Calculated properties

6H-SiC (#186), (101̄0)-oriented surface, terminated by half a plane of SiC, with SiC beneath, from the bulk band edges | HSE | electron affinity: 3.25 eV [experiment: SiC (6H, P63mc): electron affinity = 3.3 eV]